r2SCAN meta-GGA gives tetragonal Th2Tl (I4/mcm) a density of 11.84 g/cm3, a decomposition energy (negative if stable) of 3 meV per atom, a cohesive energy per atom of 4.82 eV/atom and a DOS at the Fermi level of 0.84 per eV per atom.

r2SCAN meta-GGA predicts that tetragonal Al2BiP (I-42d) has a density of 4.78 g/cm3, a decomposition energy (negative if stable) of 59 meV per atom and a cohesive energy per atom of 3.53 eV/atom.

r2SCAN meta-GGA predicts that tetragonal LaCuAl6 (P4/mmm) has a density of 3.95 g/cm3, a decomposition energy (negative if stable) of 10 meV per atom, a cohesive energy per atom of 4.00 eV/atom and a DOS at the Fermi level of 0.25 per eV per atom.

r2SCAN+U predicts that Li4Sn5O12 (C2/c) has a density of 5.38 g/cm3 and a decomposition energy (negative if stable) of 35 meV per atom.

r2SCAN meta-GGA predicts that orthorhombic NbW (Cmmm) has a density of 13.72 g/cm3, a decomposition energy (negative if stable) of 18 meV per atom, a cohesive energy per atom of 7.24 eV/atom and a DOS at the Fermi level of 0.60 per eV per atom.

r2SCAN+rVV10 predicts that NbS2BrCl (P-1) has a density of 3.91 g/cm3, a decomposition energy (negative if stable) of 1 meV per atom and a cohesive energy per atom of 4.29 eV/atom.

r2SCAN+rVV10 gives orthorhombic Mg3ZnSe4 (Pmn2_1) a density of 3.75 g/cm3, a decomposition energy (negative if stable) of 25 meV per atom and a cohesive energy per atom of 3.53 eV/atom.

r2SCAN meta-GGA predicts that cubic MgIn5O8 (F-43m) has a density of 6.37 g/cm3, a decomposition energy (negative if stable) of 79 meV per atom, a cohesive energy per atom of 4.49 eV/atom and a DOS at the Fermi level of 0.09 per eV per atom.

r2SCAN meta-GGA predicts that stannite Ag2ZnSiS4 has a density of 4.37 g/cm3, a decomposition energy (negative if stable) of 34 meV per atom and a cohesive energy per atom of 3.54 eV/atom. In the lab, Ag2ZnSiS4 (monoclinic, Pc) shows a density of 4.366 g/cm³ (calculated from X-ray cell).

r2SCAN meta-GGA gives orthorhombic SrAg2SnS4 (I222) a density of 4.75 g/cm3, a decomposition energy (negative if stable) of -7 meV per atom and a cohesive energy per atom of 3.70 eV/atom.

r2SCAN meta-GGA gives Hf6O2N (P-31m) a density of 13.49 g/cm3, a decomposition energy (negative if stable) of 39 meV per atom, a cohesive energy per atom of 7.11 eV/atom and a DOS at the Fermi level of 0.45 per eV per atom.

r2SCAN meta-GGA predicts that Pr12MgNi6 (Im-3) has a density of 6.53 g/cm3, a decomposition energy (negative if stable) of -5 meV per atom and a DOS at the Fermi level of 0.91 per eV per atom.

DFT (PBEsol) gives cubic CaRh2 (Fd-3m) a density of 7.90 g/cm3, a decomposition energy (negative if stable) of 12 meV per atom and a DOS at the Fermi level of 1.25 per eV per atom.

r2SCAN+rVV10 gives AgInSeS (I212121) a density of 5.37 g/cm3, a decomposition energy (negative if stable) of 5 meV per atom and a cohesive energy per atom of 3.41 eV/atom.

r2SCAN+rVV10 predicts that monoclinic CsV3O8 (P2_1/m) has a density of 4.03 g/cm3, a decomposition energy (negative if stable) of -22 meV per atom and a cohesive energy per atom of 5.76 eV/atom.

r2SCAN meta-GGA predicts that rhombohedral Y2Zn15Ga2 (R-3m) has a density of 7.24 g/cm3, a decomposition energy (negative if stable) of 11 meV per atom, a cohesive energy per atom of 2.17 eV/atom and a DOS at the Fermi level of 0.21 per eV per atom.